Computed values

PET-MAD-S 1.6 (machine-learned potential) run on Ag5CuSn2 intermetallic in Pm, monoclinic finished: heat of formation = 0.06 eV per atom
SevenNet-l3i5 (machine-learned potential) run on CrTaTe4 in Cmmm finished: heat of formation = -0.14 eV per atom
PBE run on FeCoPt in Imm2 (remark: doubtful: it includes the strain energy of another functional's geometry) finished: heat of formation = -0.06 eV per atom
PBE run on HoDy2Ni intermetallic in Pnma, orthorhombic finished: heat of formation = -0.26 eV per atom
PBE run on Cu2In2S3Se in C2, monoclinic (remark: doubtful: it includes the strain energy of another functional's geometry) finished: heat of formation = -0.46 eV per atom
LDA run on Hf3TiS8 in I-42m (remark: doubtful: it includes the strain energy of another functional's geometry) finished: heat of formation = -1.42 eV per atom
SevenNet-l3i5 (machine-learned potential) run on zinc hafnium tin oxide Zn2HfSnO6 in R3, rhombohedral finished: heat of formation = -2.08 eV per atom
PET-OMat-S (machine-learned potential) run on Mn5Ga3 intermetallic in P6_3/mcm, hexagonal finished: heat of formation = -0.03 eV per atom